Calculated properties

W/o-HfO2/W stack in short circuit ((001)-oriented Pca2_1 film, (110)-oriented metal), 8 cation planes thick, bcc W strained to fit the film, abrupt single-domain model, polarization counted from cubic fluorite, with 1/2 N added for each outermost cation at its top interface, polarized toward the top interface, planes counted from the interface that the polarization points away from by r2SCAN+rVV10 (remark: not checked against measurements) => DOS at the Fermi level in cation layer 1 0.10 per eV per cation, DOS at the Fermi level in cation layer 2 0.0063 per eV per cation, DOS at the Fermi level in cation layer 3 0.00031 per eV per cation, DOS at the Fermi level in cation layer 4 2.1e-05 per eV per cation, DOS at the Fermi level in cation layer 5 2.9e-05 per eV per cation, DOS at the Fermi level in cation layer 6 0.00033 per eV per cation
SrNbO3/t-KNbO3 (P4mm)/SrNbO3 (001) junction with SrO-terminated electrodes at zero bias (short circuit), 17 cation planes thick, ending in NbO2, cubic perovskite SrNbO3 strained to fit the film, started as one domain, polarity named as it started, planes counted from the interface that the polarization points away from by r2SCAN+rVV10 (remark: not checked against measurements; the film split into two opposed domains, so its polarization and field are only means) => DOS at the Fermi level in cation layer 1 0.24 per eV per cation, DOS at the Fermi level in cation layer 2 0.0060 per eV per cation, DOS at the Fermi level in cation layer 3 0.53 per eV per cation, DOS at the Fermi level in cation layer 4 0.0061 per eV per cation, DOS at the Fermi level in cation layer 5 0.40 per eV per cation, DOS at the Fermi level in cation layer 6 0.0057 per eV per cation
short-circuited W(110)/wurtzite AlN(0001)/W(110) capacitor, 8 cation planes thick, bcc W strained to fit the film, abrupt single-domain model, polarized from bottom to top, with one N vacancy in the layer of cation plane 2 from the bottom, one per 42 Å², neutral cell, planes counted from the interface that the polarization points away from by r2SCAN+rVV10 (remark: not checked against measurements) => DOS at the Fermi level in cation layer 1 0.0097 per eV per cation, DOS at the Fermi level in cation layer 2 0.0016 per eV per cation, DOS at the Fermi level in cation layer 3 0.00014 per eV per cation, DOS at the Fermi level in cation layer 4 1.7e-05 per eV per cation, DOS at the Fermi level in cation layer 5 3.8e-05 per eV per cation, DOS at the Fermi level in cation layer 6 0.00049 per eV per cation